First-principles data

formula, space group, case, method, result
PaSnSb, I4/mmm, -, DFT-r2SCAN, density 9.64 g/cm³; energy above competing phases 5 meV/atom; cohesive energy 4.58 eV/atom; states at Fermi level 0.68 per eV per atom
monoclinic MnGeO₃ (110) surface, -, -, r2SCAN+U, surface energy 0.76 J/m2
Hf3Te2, I4/mmm, -, r2SCAN+D4, formation energy -0.70 eV/atom
Zr6Cu16Al7, Fm-3m, (100) surface, DFT-r2SCAN, surface energy 1.93 J/m2